{"compound": "a parallel bilayer of GaS on H-MoTe2 midway between AbA BccB and AbA CaaC stacking", "system": "sites lettered from the bottom, anions in capitals, strained to a common lattice", "method": "LDA", "remark": "not checked against measurements", "energy relative to AbA BccB stacking [meV per unit cell]": 24.99, "interlayer distance between facing atomic planes [angstrom]": 3.346, "potential step ΔV (upper minus lower vacuum) [mV]": 4.1}